Computed values

Crystal  Symmetry  Functional  Result
spinel Lu<sub>2</sub>MgS<sub>4</sub>  -  r2SCAN shifted to the HSE06 gap  direct absorption onset at α = 10 μm⁻¹ 4.10 eV; linear absorption coefficient (direct transitions, 589 nm) 0.00 per μm; photovoltaic efficiency limit of a 0.5 μm film from direct optical transitions 0.9 %
AmB<sub>2</sub>Li<sub>4</sub>O<sub>6</sub>  P4<sub>2</sub>/mnm  r2SCAN  volume 10.6 Å^3/atom
LiGa(SeO3)2  I-42d  r2SCAN  energy above the hull (EAH) 0.0 meV/atom; cohesive energy E<sub>c</sub> 4.06 eV/atom; density ρ 3.98 g/cm3
BaRh3BAs  Cmcm  r2SCAN  ε″ (interband, 0.5 eV) 15; ε″ (interband, 0.75 eV) 18; ε″ (interband, 1 eV) 23; ε″ (interband, 1.25 eV) 28; ε″ (interband, 1.5 eV) 25; ε″ (interband, 2 eV) 21
MgPt7Ge2Bi2  I4/mmm  r2SCAN  modulus of the germanium nuclear quadrupole coupling e²Qq/h 44.4 MHz; highest nuclear quadrupole resonance frequency of germanium 7.39 MHz; EFG V<sub>zz</sub> (Bi) -9.28 ×10²¹ V/m²; η of the EFG at Bi 0.00; modulus of the bismuth nuclear quadrupole coupling e²Qq/h 94.7 MHz; highest nuclear quadrupole resonance frequency of bismuth 15.8 MHz
AgLa<sub>8</sub>Sn<sub>2</sub>  C2/m  r2SCAN  reflectivity for light of wavelength 450 nm 53 %; reflectivity for light of wavelength 550 nm 56 %; reflectivity for light of wavelength 633 nm 58 %; reflectivity for light of wavelength 650 nm 58 %
RuTa<sub>2</sub>W<sub>2</sub>  I4/mmm  r2SCAN  DOS at the Fermi level 0.65 per eV per atom
Ac<sub>3</sub>K<sub>4</sub>NpTe<sub>8</sub>  R-3m  r2SCAN+rVV10  J<sub>s</sub> 0.073 T
ungemachite (K<sub>3</sub>Na<sub>8</sub>Fe(NO<sub>3</sub>)<sub>2</sub>(SO<sub>4</sub>)<sub>6</sub>·6H<sub>2</sub>O)  -  r2SCAN+U+rVV10  ⟨q<sub>Bader</sub>⟩(O) -1.27 e
BiFeNi<sub>2</sub>O<sub>6</sub>  R3  r2SCAN+U  K/μ 2.24; longitudinal speed of sound 6.29 km s⁻¹; transverse wave speed c<sub>T</sub> 3.33 km s⁻¹; v<sub>m</sub> 3.72 km s⁻¹; Debye temperature (Θ<sub>D</sub>) 498 K; amorphous limit of the lattice thermal conductivity 1.5 W/mK
AlLaPd  Pbcm  r2SCAN  unscreened Drude plasma energy 2.99 eV; minimum Drude plasma frequency over polarization directions 2.58 eV; position of the lowest plasmon resonance 12.29 eV; quasi-static Q<sub>LSPR</sub> (−ε<sub>1</sub>/ε<sub>2</sub>) at 633 nm 0.34; total solar absorptance of an opaque surface 39 %; visible transmittance T<sub>vis</sub> at a film thickness of 10 nm 28 %
Mn2Ge  P-62m  r2SCAN  unscreened Drude plasma energy 3.44 eV; minimum Drude plasma frequency over polarization directions 3.12 eV; position of the lowest plasmon resonance 18.99 eV; quasi-static Q<sub>LSPR</sub> (−ε<sub>1</sub>/ε<sub>2</sub>) at 633 nm 0.11; total solar absorptance of an opaque surface 44 %; visible transmittance T<sub>vis</sub> at a film thickness of 10 nm 24 %
Co<sub>8</sub>Pt<sub>3</sub>  C2/m  r2SCAN  absolute local spin moment on Pt including SOC 0.35 μ_B; net μ<sub>spin</sub> (SOC) 16.21 μB per formula unit
Ti3Si2  P4/mbm  r2SCAN  DOS at the Fermi level 0.75 per eV per atom
Au<sub>4</sub>Ca<sub>3</sub>La<sub>2</sub>  P2<sub>1</sub>/c  r2SCAN  unscreened plasma frequency 1.92 eV; Fermi-surface rms average of v<sub>F</sub> 2.36 ×10⁵ m/s; product of resistivity and mean free path 34.0 ×10⁻¹⁶ Ω m²; minimum unscreened plasma frequency 1.83 eV; largest principal plasma frequency 2.03 eV; best-axis ρλ 31.5 ×10⁻¹⁶ Ω m²
Cr<sub>2</sub>RuV<sub>3</sub>  P4/mmm  r2SCAN  modulus of the ruthenium nuclear quadrupole coupling e²Qq/h 23.3 MHz; highest nuclear quadrupole resonance frequency of ruthenium 6.99 MHz